HfS₄Zr, atomically thin sheet by PBEsol → theoretical band gap 1.16 eV
Ge₃N₈Sn₃ in Imm2, no. 44 by HSE06@PBE → theoretical band gap 1.26 eV
GaO₂Rb in Fd3̄m, no. 227 by HSE06@PBE → theoretical band gap 4.29 eV
HfO₄Zr in Pmmn, no. 59, under biaxial strain of -2% in the (001) plane by PBEsol → theoretical band gap 4.27 eV